Within transition-state theory on r²SCAN+rVV10, tricarbonyl(trimethylenemethane)ruthenium adsorbed on a full inhibitor layer of acetic acid (bound by AcOH + OH* → C2H3O2* + H2O; 3.4 per nm²) on amorphous SiO2 with 4.1 OH per nm² (1.45 nm² cell, gas at 10 Pa) (remark: not checked against measurements; one patch of a glass that a learned potential made; the slab has a lower form; with estimated vibrations) is found to have a log10 of the equilibrium site occupancy (fraction of sites) by the intact molecule at 250 °C, neglecting reactions of -8.6. Within transition-state theory on optB88-vdW//r²SCAN+rVV10, H2 adsorbed on amorphous Si3N4 with 4.3 NH2 and 4.3 NH per nm², carrying the product of N-H* + Mo(NtBu)2(NMe2)2 → N-Mo(NtBu)2(NMe2)* + HNMe2 (10 Pa gas pressure, 2.33 nm² cell) (remark: not checked against measurements; one patch of a glass that a learned potential made; the slab has a lower form) is found to have a log10 of the equilibrium site occupancy (fraction of sites) by the intact molecule at 250 °C, neglecting reactions of -7.5. Within transition-state theory on rev-vdW-DF2//r²SCAN+rVV10, methoxo(methyl)bis(methylcyclopentadienyl)hafnium adsorbed on a full inhibitor layer of butanal (bound by butanal → C4H7O* + ½ H2; 3.8 per nm²), less one molecule per cell, on Ru(0001) (clean surface) (10 Pa gas pressure, 1.57 nm² cell) (remark: not checked against measurements; with estimated vibrations) is found to have a log10 of the equilibrium site occupancy (fraction of sites) by the intact molecule at 250 °C, neglecting reactions of -6.9. MoO2Cl2 adsorbed on a full inhibitor layer of (diethylamino)trimethylsilane (bound by SiMe3(NEt2) + H* → SiC3H9* + C4H11N; 2.7 per nm²) on amorphous Al$_{2}$O$_{3}$ with 7.2 OH/nm² (10 Pa gas pressure, 1.11 nm² cell) was studied in transition-state theory on optB88-vdW//r²SCAN+rVV10 (remark: not checked against measurements; one patch of a glass that a learned potential made; the slab has a lower form; with estimated vibrations), where its log10 of the equilibrium site occupancy (fraction of sites) by the intact molecule at 400 °C, neglecting reactions equals -9.4. Tetrakis(dimethylamido)hafnium adsorbed on a full inhibitor layer of benzaldehyde (bound by benzaldehyde → C7H5O* + ½ H2; 2.0 per nm²), less one molecule per cell, on W(110) (clean surface) (10 Pa gas pressure, 1.48 nm² cell) was studied in transition-state theory on r²SCAN+rVV10 (remark: not checked against measurements; with estimated vibrations), where its log10 of the equilibrium site occupancy (fraction of sites) by the intact molecule at 250 °C, neglecting reactions equals 0.0.